The (110) surface of MnRh5In4 (P4/mmm) (4.5 Å film) was studied in HSE03 (remark: doubtful: it includes the strain energy of another functional's geometry), where its specific surface energy equals 1.4 J/m^2.
Within LDA, the Sn₂Si₅C(010) surface (Cm) (3.9 Å film) (remark: doubtful: it includes the strain energy of another functional's geometry) is found to have a specific surface energy of 1.0 J/m^2.
Within HSE12s, the AuCu₂Zn(110) surface (Pmm2) (4.3 Å film) (remark: doubtful: it includes the strain energy of another functional's geometry) is found to have a specific surface energy of 0.9 J/m^2.
The (010) surface of Mg2Rh (Cmcm) (13.6 Å film) was studied in WC (remark: doubtful: it includes the strain energy of another functional's geometry), where its specific surface energy equals 1.4 J/m^2.
the Zr₄RuRh(110) surface (P4/mmm) (6.9 Å film) was studied in HSE06 (remark: doubtful: it includes the strain energy of another functional's geometry), where its specific surface energy equals 1.9 J/m^2.
The (11-20) surface of YCuP (P-6m2) (11.7 Å film) was studied in r²SCAN+SOC, where its specific surface energy equals 1.6 J/m^2.
Within r²SCAN+D3(BJ), the Sr₅Ga₂(100) surface (C2/c) (9.0 Å film) is found to have a specific surface energy of 0.5 J/m^2.
Within PBEsol, the CaY₂Se₄(110) surface (Imma) (11.6 Å film) is found to have a specific surface energy of 0.4 J/m^2.
Within r²SCAN+SOC, the VWGeSi₃(110) surface (P4mm) (11.3 Å film) (remark: doubtful: it includes the strain energy of another functional's geometry) is found to have a specific surface energy of 2.2 J/m^2.
the NiAl₅(101̄0) surface (P3̄m1) (7.3 Å film) was studied in HSE06 (remark: doubtful: it includes the strain energy of another functional's geometry), where its specific surface energy equals 1.1 J/m^2.
the NpIr₂Si₂(100) surface (P4/nmm) (4.1 Å film) was studied in r²SCAN (remark: not the ground state; doubtful: it includes the strain energy of another functional's geometry), where its specific surface energy equals 1.8 J/m^2.
the LaPtGa₂Al(100) surface (Imm2) (8.5 Å film) was studied in r²SCAN, where its specific surface energy equals 1.3 J/m^2.